DFT results

amorphous Al₂O₃ with 7.2×10¹⁴ OH/cm², reaction C2H5O* + H2 → C2H6O + H* at a full inhibitor layer of iodoethane (bound by EtI + H* → C2H5* + HI; 4.5 per nm²), 1.11 nm² of surface per supercell by r2SCAN+rVV10 (remark: one patch of a glass that a learned potential made; the slab has a lower form) -> H-O distance at the transition state (a bond that the reaction forms) 1.20 Å, H-Al distance at the transition state (a bond that the reaction forms) 1.69 Å, H-H distance at the transition state (a bond that the reaction breaks) 1.02 Å, O-Al distance at the transition state (a bond that the reaction breaks, shorter of two) 1.88 Å, O-Al distance at the transition state (a bond that the reaction breaks, longer of two) 2.56 Å, lower bound on the transition state's imaginary frequency 560 cm-1
SiOCH, modeled as methylated amorphous SiO₂ with 2.8 Si-CH₃ and 1.4 OH per nm², reaction OH* + phenol → OPh* + H2O, 1.45 nm² of surface per supercell by r2SCAN+rVV10 (remark: one patch of a glass that a learned potential made; the slab may have a lower form) -> H-O distance at the transition state (a bond that the reaction forms) 1.36 Å, Si-O distance at the transition state (a bond that the reaction forms) 1.84 Å, O-H distance at the transition state (a bond that the reaction breaks) 1.10 Å, Si-O distance at the transition state (a bond that the reaction breaks) 1.84 Å, lower bound on the transition state's imaginary frequency 570 cm-1